Simulation summary

[WC] PtU (Cmcm, #63): density of states within about 0.2 eV of the Fermi level = 2.202 states/eV per atom, mean Fermi velocity = 1.318 10⁵ m/s, spin polarisation near the Fermi level = 40.61 %
[PBEsol] Al2NiCo3 (Cm, #8): density of states within about 0.2 eV of the Fermi level = 1.105 states/eV per atom, spin polarisation near the Fermi level = -37.80 %, largest spin moment on one atom = 1.035 μB
[BEEF-vdW] TaHf2Te6 (C2/m, #12): density of states within about 0.2 eV of the Fermi level = 0.468 states/eV per atom
[PBEsol] SnNi5 (Cmmm, #65): density of states within about 0.2 eV of the Fermi level = 1.406 states/eV per atom
[LDA] ZrHfB4 (P6/mmm, #191), -1% (10-10) biaxial strain: density of states within about 0.2 eV of the Fermi level = 0.100 states/eV per atom, energy relative to the unstrained cell = 4.054 meV/atom, mean in-plane stress, positive in tension = -6.839 GPa
[HSE06] double perovskite MoTiSr2O6 (Fm-3m, #225): density of states within about 0.2 eV of the Fermi level = 0.275 states/eV per atom, shear modulus (Hill average) = 102.9 GPa, Young's modulus (Hill average) = 263.3 GPa, elastic constant C11 = 365.6 GPa, elastic constant C12 = 114.9 GPa, elastic constant C44 = 90.21 GPa
[MS2] InCuAuHf (F-43m, #216): density of states within about 0.2 eV of the Fermi level = 0.335 states/eV per atom
[PBEsol+SOC] NiCo4Si5 (P4/m, #83): density of states within about 0.2 eV of the Fermi level = 0.586 states/eV per atom, largest spin moment on one atom = 0.138 μB, largest orbital moment on one atom, in size = 0.002 μB
[BEEF-vdW] Cu5Ti3 (Cmmm, #65): density of states within about 0.2 eV of the Fermi level = 1.204 states/eV per atom
[r2SCAN] SnGe (Amm2, #38): density of states within about 0.2 eV of the Fermi level = 0.362 states/eV per atom
[rMGGAC] Zr4Te5S (C2/m, #12), +3% (010) biaxial strain: density of states within about 0.2 eV of the Fermi level = 0.330 states/eV per atom
[r2SCAN] Ni3Pt2B2 (C2/m, #12), under 1.5 GPa: density of states within about 0.2 eV of the Fermi level = 0.450 states/eV per atom
[r²SCAN+rVV10] Al4BN4As (R3m): density of states within about 0.2 eV of the Fermi level = 0.082 states/eV per atom
[revTPSS] WV3CN2 (Imm2, #44), same cell size and shape as Nb3WCN2: density of states within about 0.2 eV of the Fermi level = 0.753 states/eV per atom
[PBEsol] InMg5Ag4 (P4/mmm, #123): density of states within about 0.2 eV of the Fermi level = 0.285 states/eV per atom
[r2SCAN] Nb5Mn4Co (P4/mmm): density of states within about 0.2 eV of the Fermi level = 0.353 states/eV per atom, spin polarisation near the Fermi level = 20.57 %, largest spin moment on one atom = 1.614 μB